Simulation summary

CH2CCH* dissociation into CH2C* and CH* on Pt(111) by rev-vdW-DF2 (remark: this method missed its lab check; the barrier may be far too high, as the top wasn't joined to the reactant; no saddle, as the path falls straight to the products) → energy of the proposed path's top above the adsorbed reactant 1.08 eV